LaTiBiO$_{6}$ (space group P312) was studied in DFT-HSE06, where its calculated bandgap energy equals 3.0 eV.